DFT results

At the AK13 level, Ba₂AlBiO₆ (Fm3̄m) (remark: doubtful) shows a mean electronic dielectric constant ε_∞ of 5.075 and a directionally averaged long-wavelength refractive index of 2.253.
According to HSE, V₂Rh₃ (Immm) (P = 12 GPa) has a calculated band gap E_g of 0.00 eV.
According to optB86b-vdW, Ca₂ScO₃ (Immm) has a D(E) averaged from about 0.2 eV below to about 0.2 eV above E_F of 0.280 states/eV per atom.
At the r2SCAN+D3(BJ)-ATM level, In₂GaAl₂Sb₅ (I4̄m2) (remark: doubtful: it includes the strain energy of another functional's geometry) shows a formation energy of -0.21 eV atom⁻¹.
At the GGA-PBEsol level, SrK₂SiS₃Se (P1) shows an electron band mass of 0.32 mₑ.
At the PBEsol on HSE06 bands+SOC level, YSc₂InN₄ (I4̄m2) (under biaxial strain of -2.4% in the (001) plane) shows a one-third of the trace of the electron mobility tensor at 300 K of 289.8 cm²/Vs, an average in-plane electron mobility at 300 K (strain plane) of 404.1 cm²/Vs, an electron mobility perpendicular to the strained plane at 300 K of 61.10 cm²/Vs, a μ_h (300 K, directional average) of 127.0 cm²/Vs, a hole mobility at 300 K averaged over directions in the strained plane of 189.8 cm²/Vs and a mobility of holes along the normal to the strained plane at T = 300 K of 1.400 cm²/Vs.
According to PBEsol+SOC, NdIrSi3 (I4mm) (on the lattice of NdCoSi3) has a magnetization M of 0.63 μB per atom.
At the rVV10 level, TiZrVSe6 (R3) shows a D(E) averaged from about 0.2 eV below to about 0.2 eV above E_F of 0.546 states/eV per atom, a spin polarisation of the electronic states near the Fermi level of 74.76 % and a maximum local spin moment of 1.232 μB.
According to HSE, GdYBi (I4/mmm) has a calculated band gap E_g of 0.00 eV.
At the PET-OMAD-S (machine-learned potential) level, KHSe (R3m) shows a formation energy of -0.69 eV atom⁻¹. Experiment gives KHSe (R-3m) a formation enthalpy of -35.9 kcal/mol (298 K).
According to PET-OMat-S (machine-learned potential), D019 Mn₃Ge (under biaxial strain of +1.2% in the (112̄0) plane) has an E(ε) − E(0) of 0.388 meV atom⁻¹ and a direction-averaged in-plane stress σ_ip (positive for tension) of 0.715 GPa.
At the LAK level, Pt2AgGa (P4/mmm) shows a D(E) averaged from about 0.2 eV below to about 0.2 eV above E_F of 0.216 states/eV per atom and an average band velocity magnitude at E_F of 11.13 10⁵ m/s.
At the HSE level, Cu₄TiTe₄ (I4̄2m) (P = 8 GPa) shows a calculated band gap E_g of 1.46 eV.
According to CHGNet 0.3.0 (machine-learned potential), PbSnSSe (R3m) (uniaxial [11̄00] strain of -0.8%) has a lowest zone-center optical phonon frequency (negative if imaginary) of 15.74 cm^-1.
At the vdW-DF3-opt1 level, BaHfIrAl (F-43m) shows a volume per atom of 20.3 Å³ per atom.
According to r²SCAN, LaAu₂Ga₂ (I4/mmm) has a volume per atom of 20.9 Å³ per atom.